The (001) surface of CuO4Sr (P-1, triclinic) (thickness t = 12.2 Å) was studied in DFT-PBEsol, where its work function equals 4.9 eV.

A (010)-oriented film of AgPtY (approximately 14 Å thick, indexed in the ordered unit cell, with Lu on the outermost Y sites) was studied in HSE12s, where its work function equals 2.9 eV.

Within DFT-r2SCAN, the (311) surface of CrRh3 (Pm-3m, cubic) (thickness t = 6.8 Å) (remark: doubtful) is found to have a work function of 4.5 eV.

Within DFT-PBEsol, a (001) film of TiNiAl2 (about 12 Å thick (on the ordered crystal's own axes), with Ag for the outermost Al) is found to have a work function of 4.3 eV.

The (110) surface of LiTl (Pm-3m) (7.2 Å film) was studied in DFT-r2SCAN (remark: doubtful), where its work function equals 3.7 eV.

Within r²SCAN+SOC, the (100) surface of CoInNiSb (P21, monoclinic) (thickness t = 4.9 Å) is found to have a work function of 4.5 eV.

The (110) surface of Pt8Ru (I4/mmm, tetragonal) (thickness t = 17.6 Å) was studied in DFT-r2SCAN, where its work function equals 5.7 eV.

The (10-10) surface of GaNi2Y (P63/mmc, hexagonal) (thickness t = 10.6 Å) was studied in DFT-PBEsol, where its work function equals 3.6 eV.

The (11-20) surface of AgAu2InSb (P3m1, trigonal) (thickness t = 6.4 Å) was studied in DFT-PBEsol, where its work function equals 4.6 eV.

Within DFT-HSE06, a (100) film of Cu8Al (about 8 Å thick ({110} on the underlying cubic axes)) is found to have a work function of 4.4 eV.

The (100) surface of CrNiP2Sr (I-4m2, tetragonal) (thickness t = 7.6 Å) was studied in DFT-PBEsol (remark: doubtful), where its work function equals 4.0 eV.

Within WC, the (11-20) surface of ordered LaAgSi0.5Sn0.5 (P3m1, trigonal) (thickness t = 9.3 Å) (remark: doubtful) is found to have a work function of 3.5 eV.

Within DFT-r2SCAN, the (100) surface of CrRh (Cmmm, orthorhombic) (thickness t = 8.6 Å) is found to have a work function of 4.8 eV.

Within DFT-r2SCAN, the (110) surface of LaPtGe3 (P2/m) (12.0 Å film) is found to have a work function of 3.7 eV.

A (100) film of Ir8Rh (about 8 Å thick ({110} on the underlying cubic axes), with Ni for the outermost Ir) was studied in DFT-r2SCAN (remark: doubtful), where its work function equals 4.6 eV.

Within DFT (LDA), the (010) surface of Ga2La3Ni4 (C2/m, monoclinic) (thickness t = 4.2 Å) is found to have a work function of 3.0 eV.

The (110) surface of Ti8N3O2 (C2/m) (10.1 Å film) was studied in DFT-r2SCAN, where its work function equals 3.5 eV.

The (010) surface of Cu2GeSeTe2 (Imm2) (12.3 Å film) was studied in DFT-HSE06, where its work function equals 5.1 eV.

The (110) surface of Cu2RuY8 (C2/m, monoclinic) (thickness t = 9.6 Å) was studied in DFT-HSE06, where its work function equals 3.0 eV.

The (110) surface of BCoNi2 (Cmcm, orthorhombic) (thickness t = 5.2 Å) was studied in r²SCAN+SOC (remark: doubtful), where its work function equals 4.8 eV.

Within DFT-PBEsol, the (11-20) surface of CoNi3Pd3 (R3m, rhombohedral) (thickness t = 3.9 Å) is found to have a work function of 4.7 eV.

Within MS-PBEl, the (110) surface of HgIn6Te4 (P-1, triclinic) (thickness t = 12.1 Å) is found to have a work function of 4.3 eV.

The (110) surface of Ag2AlY (Fm-3m, cubic) (thickness t = 11.9 Å) was studied in DFT (LDA), where its work function equals 3.4 eV.

The (11-20) surface of AlPtY4Zn2 (R-3m, rhombohedral) (thickness t = 5.0 Å) was studied in r²SCAN+SOC, where its work function equals 3.2 eV.